the cleavage of the Si-H bond in SiHF2-H by aqueous F⁻ (3 additional explicit water molecules, 1 M etchant, associative mechanism) was studied in PBE0-D3(BJ)/SMD//B3LYP-D4 (remark: this method missed its lab check; the change with temperature is unreliable), where its log10 of the Eyring rate constant per bond (s⁻¹) at 80 °C and 1 M etchant equals -0.1.
the aqueous cleavage of the In-O bond of In(OH)2(H2O)-OIn(OH)2(H2O) (a cluster model of In2O3) by oxalic acid (3 extra explicit H2O, [etchant] = 1 M, incoming ligand coordinates to the metal first) was studied in ωB97M-V/C-PCM//B3LYP-D4 (remark: this method missed its lab check; the change with temperature is unreliable; rough, as its top isn't a saddle; the metal has fewer neighbors than in many solids, so may react far more easily than its film; the metal may hold too few waters; ωB97M-V's barriers on metals are below measured ones; forms with a further bridge, which can be much lower, were left out), where its log10 of the Eyring rate constant per bond (s⁻¹) at 80 °C and 1 M etchant equals 2.1.
H2PO4⁻-induced Ge–O bond breaking in the oxidized-SiGe model compound Ge(OH)3-OSiH3 in water (3 additional explicit water molecules, 1 M etchant, associative mechanism) was studied in ωB97M-V/C-PCM//B3LYP-D4 (remark: this method missed its lab check; the change with temperature is unreliable), where its log10 of the Eyring rate constant per bond (s⁻¹) at 80 °C and 1 M etchant equals 8.3 and its log10 of the Eyring rate constant per bond (s⁻¹) at 160 °C and 1 M etchant equals 7.2.
Within r2SCAN-D4/SMD//B3LYP-D4, the aqueous GeH(GeH3)F–H + H2O reaction (Ge–H cleavage, germanium cluster model) (pure water, 3 explicit water molecules added, via the associative pathway) (remark: this method missed its lab check; the change with temperature is unreliable; ωB97M-V's barriers for Ge and SiGe are far above those from measured etch rates) is found to have a log10 of the reaction rate per bond in 1/s from the Eyring equation for pure water at 80 °C of -5.5 and a log10 of the reaction rate per bond in 1/s from the Eyring equation for pure water at 160 °C of -3.7.
Si–N bond rupture upon HF attack on the silicon nitride model compound Si(NH2)3-NH2 in aqueous media (3 additional explicit water molecules, 1 M etchant, associative mechanism) was studied in DLPNO-CCSD(T)/CBS//B3LYP-D4 plus ωB97M-V/SMD solvation (remark: this method missed its lab check; the change with temperature is unreliable; ωB97M-V's Si-N barriers are far below those from measured etch rates), where its log10 of the Eyring rate constant per bond (s⁻¹) at 80 °C and 1 M etchant equals 9.9.
the splitting of the Ge–Ge bond of the SiGe model cluster GeH(GeH3)(SiH3)-GeH3 with water as both reactant and solvent (+3 explicit H2O, pure H2O, direct, no adduct) was studied in PBE0-D3(BJ)/SMD//B3LYP-D4 (remark: this method missed its lab check; the change with temperature is unreliable; a lower path may exist; ωB97M-V's barriers for Ge and SiGe are far above those from measured etch rates), where its log10 of the reaction rate per bond in 1/s from the Eyring equation for pure water at 80 °C equals -14.8 and its log10 of the reaction rate per bond in 1/s from the Eyring equation for pure water at 160 °C equals -10.8.
Within ωB97M-V/C-PCM//B3LYP-D4, the aqueous reaction Si(OH)3-N(SiH3)2 + HF + H3PO4 (Si–N cleavage, silicon nitride cluster model) (explicit solvation by 3 extra waters, 1 molar etchant in preassociated form, associative channel) (remark: this method missed its lab check; the change with temperature is unreliable; ωB97M-V's Si-N barriers are far below those from measured etch rates) is found to have a base-10 logarithm of the per-bond Eyring rate in s⁻¹ at 80 °C and a pre-associated etchant concentration of 1 mol L⁻¹ of 1.7 and a base-10 logarithm of the per-bond Eyring rate in s⁻¹ at 160 °C and a pre-associated etchant concentration of 1 mol L⁻¹ of 1.6.
Within LC-ωPBE-D3(BJ)/SMD//B3LYP-D4, the aqueous cleavage of the Sn-O bond of Sn(OH)3-OGa(OH)2(H2O) (a cluster model of an oxide of In, Ga, Zn or Sn, such as IGZO or ITO) by H2O2 (keeping its O-O bond) (3 extra explicit H2O, [etchant] = 1 M, incoming ligand coordinates to the metal first) (remark: this method missed its lab check; the change with temperature is unreliable; the metal has fewer neighbors than in many solids, so may react far more easily than its film; the metal may hold too few waters; ωB97M-V's barriers on metals are below measured ones; forms with a further bridge, which can be much lower, were left out) is found to have a log10 of the Eyring rate constant per bond (s⁻¹) at 80 °C and 1 M etchant of 5.3.
the aqueous cleavage of the Ti-N bond of Ti(OH)3-NHTi(OH)3 (a cluster model of the oxidised surface of a nitride of Ti) by HO2⁻ (keeping its O-O bond) (3 extra explicit H2O, [etchant] = 1 M, incoming ligand coordinates to the metal first) was studied in r2SCAN-D4/SMD//B3LYP-D4 (remark: this method missed its lab check; the change with temperature is unreliable; a lower path may exist; the metal has fewer neighbors than in many solids, so may react far more easily than its film; the metal may hold too few waters; ωB97M-V's barriers on metals are below measured ones; forms with a further bridge, which can be much lower, were left out), where its log10 of the Eyring rate constant per bond (s⁻¹) at 80 °C and 1 M etchant equals 8.2.
Within ωB97M-V/C-PCM//B3LYP-D4, aqueous-phase scission of the germanium–silicon bond in Ge(SiH3)(OH)2-SiH3 (a molecular model for SiGe) by the H2F3⁻ ion (with 3 extra water molecules treated explicitly, 1 mol L⁻¹ etchant, direct pathway involving no adduct) (remark: this method missed its lab check; the change with temperature is unreliable; ωB97M-V's barriers for Ge and SiGe are far above those from measured etch rates) is found to have a log10 of the Eyring rate constant per bond (s⁻¹) at 80 °C and 1 M etchant of -9.9.
Within PBE0-D3(BJ)/SMD//B3LYP-D4, the aqueous cleavage of the Ge-H bond of GeH(GeH3)2-H (a cluster model of germanium) by H2F3⁻ (3 further explicit waters, etchant at 1 mol/L, direct path with no adduct) (remark: this method missed its lab check; the change with temperature is unreliable; ωB97M-V's barriers for Ge and SiGe are far above those from measured etch rates) is found to have a log10 of the Eyring rate constant per bond (s⁻¹) at 80 °C and 1 M etchant of -8.7.
the aqueous cleavage of the Si-O bond of Si(OH)3-OSi(OH)3 (a cluster model of SiO2) by HF with H3O⁺ (3 further explicit waters, etchant at 1 mol/L, its parts already together, associative path) was studied in r2SCAN-D4/SMD//B3LYP-D4 (remark: this method missed its lab check; the change with temperature is unreliable), where its base-10 logarithm of the per-bond Eyring rate in s⁻¹ at 80 °C and a pre-associated etchant concentration of 1 mol L⁻¹ equals 3.3.